Computed values

Compound & System & Functional & Remark & Initial-state O 1s binding-energy shift (relative to its element's mean in the defect-free film) [eV] & Initial-state O 1s binding-energy shift (relative to the same atom without the defect) [eV] \\
\hline
InGaZnO₄ with an amorphous structure & O atom (bonded to 1 In, 1 Ga and 2 Zn; 2.79 Å from the defect) at interstitial H (charge -1; as a hydroxyl; nearest metals Zn at 2.5 Å, Ga at 2.6 Å, Ga at 2.6 Å, Zn at 2.7 Å and In at 3.0 Å) & r2SCAN & not checked against measurements; a learned potential made the glass; it may ionize in a larger cell; metals trap two of the electrons, and in HSE06 such forms are almost never as stable as charge +1; includes a lasting rearrangement of the glass; without the cell's charged background, about 0.2 eV higher per unit of positive charge; with the core hole its sign may differ & 0.24 & 0.51 \\
amorphous oxide with a metal composition of In:Ga:Zn = 1:1:4 & O atom (neighbours Ga at 1.92 Å (which has 4 O), Ga at 1.98 Å (4 O), Zn at 2.06 Å (4 O), Zn at 2.09 Å (4 O); 1.46 Å from the defect) at an O vacancy (charge +2; the missing O was bonded to 1 In, 1 Ga and 2 Zn; nearest metals Zn at 1.7 Å, Zn at 2.1 Å, Ga at 2.3 Å, In at 2.7 Å and Zn at 3.1 Å) & r2SCAN & not checked against measurements; a learned potential made the glass; without the cell's charged background, about 0.2 eV higher per unit of positive charge; with the core hole its sign may differ & 1.26 & 1.30 \\
amorphous ternary oxide containing indium and gallium in a mole ratio of 3 to 1 & O atom (bonded to 2 In and 1 Ga; 2.58 Å from the defect) at an O vacancy (charge +2; the missing O was bonded to 2 In and 2 Ga; nearest metals In at 2.2 Å, Ga at 2.4 Å, In at 2.5 Å, Ga at 2.6 Å and Ga at 3.4 Å) & r2SCAN & not checked against measurements; a learned potential made the glass; includes a lasting rearrangement of the glass; without the cell's charged background, about 0.2 eV higher per unit of positive charge; with the core hole its sign may differ & 0.23 & 0.40 \\
Ga₂O₃ with an amorphous structure & O atom (bonded to 3 Ga; to 4 Ga without the defect; 2.87 Å from the defect) at an O vacancy holding one H (charge -1; as H on metal; the missing O was bonded to 3 Ga; nearest metals Ga at 1.3 Å, Ga at 1.6 Å, Ga at 2.6 Å, Ga at 3.5 Å and Ga at 3.5 Å) & r2SCAN & not checked against measurements; a learned potential made the glass; metals trap two of the electrons, and in HSE06 such forms are almost never as stable as charge +1; without the cell's charged background, about 0.2 eV higher per unit of positive charge; with the core hole its sign may differ & -0.17 & -0.71 \\
amorphous oxide with a metal composition of In:Ga:Zn = 3:1:2 & O atom (bonded to 3 In and 1 Zn; 3.46 Å from the defect) at an O vacancy holding one H (charge +1; as H on metal; the missing O was bonded to 1 In, 1 Ga and 2 Zn; nearest metals Zn at 2.0 Å, Zn at 2.0 Å, In at 2.5 Å, Ga at 2.9 Å and Ga at 3.2 Å) & r2SCAN & not checked against measurements; a learned potential made the glass; without the cell's charged background, about 0.2 eV higher per unit of positive charge; with the core hole its sign may differ & 0.31 & 0.09 \\
amorphous oxide with a metal composition of In:Ga:Zn = 2:1:1 & O atom (bonded to 1 Ga and 2 Zn; to 1 In, 1 Ga and 2 Zn without the defect; 1.77 Å from the defect) at interstitial H (charge +1; as a hydroxyl; nearest metals Zn at 2.3 Å, Zn at 2.3 Å, In at 2.6 Å, Ga at 2.8 Å and In at 3.0 Å) & r2SCAN & not checked against measurements; a learned potential made the glass; without the cell's charged background, about 0.2 eV higher per unit of positive charge; with the core hole its sign may differ & 0.12 & 0.06 \\